First-principles data

Compound, Symmetry, Case, Functional, Remark, Result
"hydroxylated wurtzite ZnO(0001), with 5.6 bridging OH per nm²", -, "O atom (in C2H7O3Sn; bonded to C and Sn, and to Zn of the surface) of the adsorbed product of the step O-Sn(OMe)3* + H2O → O-Sn(OH)(OMe)2* + MeOH (earlier: Sn(OMe)4 monomer binds at O-H and loses OMe as MeOH), coverage 0.92 per nm²", PBEsol ΔSCF on r2SCAN+rVV10 geometries, "its lab check passed, but had no case like this; the slab has an unscreened polarization field; the slab's own field lowers the top's lines by roughly 0.2 eV against the substrate's; the product may have lower forms", "O 1s core-level binding energy (CLBE, from the surface's pre-adsorption vacuum level, aligned to one measured peak) 534.96 eV; O 1s binding energy shift relative to the substrate peak 1.44 eV"
reaction MoCp2Cl2* + Si* → MoCp2Cl* + SiCl* on Mo(110), -, -, harmonic transition-state theory on RPBE//rev-vdW-DF2, "an adsorbate's ring lies on the surface, and has nearly left its metal; the barrier may be too low, as DFT didn't follow the whole path; the barrier may be far too high, as the path may not begin at the reactant's lowest pose", "common logarithm of the rate constant of the back reaction in s⁻¹ per site, at 300 °C and unit coverages -11.9"
silicon-I, -, "Ge–Zn defect pair (Ge_Si–Zn_Si), total spin moment of 1 μB in the -1 charge state and 0 μB in the -2 charge state", DFT-r2SCAN, this method missed its lab check, E(2−/−) - E_VBM 0.48 eV; E_CBM - E(2−/−) 0.29 eV
"a-Si₂N₂O terminated by NH₂ (1.7 nm⁻²), OH (3.4 nm⁻²) and NH (3.4 nm⁻²)", -, "intact adsorbed hexafluoroacetylacetone (enol), areal coverage of 0.85 per square nanometer", r2SCAN on r2SCAN+rVV10 geometries, "one small patch, and a learned potential made the glass; the surface is metastable, as it has a lower form; at best metastable, as a reacted form is lower", vacuum-level shift upon adsorption (vs. the adsorbate-free surface) 0.33 eV
beta-silicon nitride, -, "Ge–Si defect pair (Ge_Si–Si_N), charge +2, spin 1/2, on the N site with 3 Si at a mean 1.74 Å, about Cs symmetry, nucleus: N with 3 Si at 1.74 to 1.75 Å, 2.74 Å from the atom with the most spin, mean of 2 alike", DFT-HSE06, -, ¹⁴N principal hyperfine coupling constant (smallest in magnitude) 9.75 MHz; intermediate-magnitude principal value of the ¹⁴N hyperfine tensor 9.95 MHz; largest-magnitude principal value of the ¹⁴N hyperfine tensor 21.6 MHz; core polarisation term of the ¹⁴N isotropic HFCC -3.64 MHz
hydroxylated m-HfO₂(1̄11) slab with 2.3 singly coordinated and 2.3 bridge-bonded OH groups per nm² of surface, -, "surface Hf atom (bonded to 6 O, and to O of the adsorbate; 1.9 Å below the adsorbate-free surface's top heavy atom; one of 2 alike) beside intact adsorbed 2,2,6,6-tetramethyl-3,5-heptanedione (enol), areal coverage of 0.57 per square nanometer", HSE06 ΔSCF on r2SCAN+rVV10 geometries, "its lab check passed, but had no case like this; at best metastable, as a reacted form is lower; less sure for a transition metal in a compound", Hf 4f7/2 binding energy shift relative to the substrate peak 0.16 eV
cubic tungsten, "Pm3̄n, #223", "A15, [110](001) shear, all other σij = 0", DFT-r2SCAN, -, ΔV/V0 at shear strain γ = 21% 1.1 %; ΔV/V0 at shear strain γ = 24.5% 1.5 %
α-cristobalite SiO₂(101) surface with a coverage of 4.9 Cl/nm², -, "etch step (*O)3SiCl + HF(g) → (*O)2SiClF + *OH (HF breaking the Si-O back bond), in-plane cell area of 1.63 nm²", HSE06-D3(BJ)//r2SCAN+rVV10 with a ωB97M-V cluster correction, r2SCAN+rVV10 missed its lab check on barriers, activation energy from the adsorbed state 1.31 eV; TS energy relative to isolated reactants 1.11 eV; activation energy of the reverse reaction 0.50 eV; overall forward barrier (maximum energy rise between any two states in reaction order) 1.31 eV
rutile TiO₂ supercell (16 formula units) with 1 La and 1 P substituting for Ti atoms, -, "stress-free P1 cell, most stable atomic arrangement found, axes from the ideal rutile unit cell (a ≤ b)", DFT (LDA), not checked against measurements; the rutile cell is partly reconstructed; the rutile cell can't hold a distortion that may lower it, unit-cell edge length a 4.577 angstrom; lattice constant b 4.640 angstrom; c-axis length 2.976 angstrom; formula unit volume Vfu 31.59 Å^3; maximum angular distortion of the unit cell from 90° 1.0 °
hexagonal aluminum nitride, "P6₃mc, #186", "O_N at an a-type edge threading dislocation, Burgers vector 1/3⟨11-20⟩, line along [0001], glide plane (1-100), core structure: 4 ring, one defect per 10.0 Å of line", dielectric-dependent r2SCAN hybrid on r2SCAN geometries, "the same calculation in r2SCAN missed its lab check in Si; the clean core has a lower form, which was corrected for", binding energy to the dislocation in charge state +1 (positive = attractive) 1.50 eV
additional O atom in a-Ru₄₆W₂₈N₂₆, -, averaged over the simulated samples, DFT-r2SCAN, "not checked against measurements; the glass itself settled at a site, which makes this unsure; a most stable site has a host atom moved to another place, and a lower one may have been missed; leaves out a cell with no converged saddle; a learned potential made the glass", ZPVE correction to the diffusion activation energy -0.02 eV
amorphous 1:1:2 indium-gallium-zinc oxide, -, "Zn atom (bonded to 3 O and 1 H; to 4 O without the defect; 1.96 Å from the defect) at an O vacancy holding two H (charge +2; as one H on metal and a hydroxyl; the missing O was bonded to 1 Ga and 2 Zn; nearest metals Ga at 1.9 Å, Zn at 2.0 Å, Zn at 2.5 Å, Ga at 3.3 Å and Zn at 3.4 Å)", DFT-r2SCAN, "not checked against measurements; a learned potential made the glass; without the cell's charged background, about 0.2 eV higher per unit of positive charge; with the core hole its sign may differ", initial-state Zn 1s core-level binding energy shift relative to the Zn average in the defect-free film 0.58 eV; initial-state Zn 1s core-level binding energy shift relative to the same atom in the defect-free structure 1.02 eV
amorphous Ga-Zn mixed oxide with a molar Ga-to-Zn ratio of 5:1, -, "O atom (bonded to 3 Ga; 1.69 Å from the defect) at an O vacancy (charge +2; the missing O was bonded to 2 Ga and 1 Zn; nearest metals Ga at 1.6 Å, Ga at 2.4 Å, Zn at 2.8 Å, Ga at 3.4 Å and Ga at 3.6 Å)", DFT-r2SCAN, "not checked against measurements; a learned potential made the glass; without the cell's charged background, about 0.2 eV higher per unit of positive charge; with the core hole its sign may differ", initial-state O 1s core-level binding energy shift relative to the O average in the defect-free film 0.38 eV; initial-state O 1s core-level binding energy shift relative to the same atom in the defect-free structure 0.41 eV
cubic RuTi, "Pm3̄m, #221", substitutional Zn on the Ti site, DFT-r2SCAN, not checked against measurements; may not be converged with the cell's size, heat of solution of zinc (references: bulk Zn and bulk Ti) 0.97 eV
intermediate in the gas-phase ligand-exchange reaction TaF₅ + Ga(CH₃)₃ → Ta(CH₃)F₄ + Ga(CH₃)₂F, -, "spin multiplicity 1, containing both the breaking and the forming bonds", ωB97X-D3(BJ), -, relative entropy at 298 K and 1 bar (vs. separated reactants) -172.7 J/(mol K); Hirshfeld group charge Q of the atoms originating from the first reactant -0.15 e
the transition state for diffusion of O into the N-terminated ε-TaN(10-11) surface, -, "the most weakly bound atom of an adsorbed layer of 4.8 O atoms/nm² (4 per cell), with the others left on the surface, between its most stable site up to 2.15 Å deep and that 2.15 to 4.3 Å deep", rev-vdW-DF2, the saddle leads to a state with a displaced host atom, height h of O above the top atoms of the bare surface -3.21 angstrom; O–Ta nearest-neighbour distance 1.98 angstrom; O–N nearest-neighbour distance 2.30 angstrom; distance d_O–O to the nearest neighbouring O of the overlayer 3.34 angstrom; Bader charge of the oxygen atom -1.19 e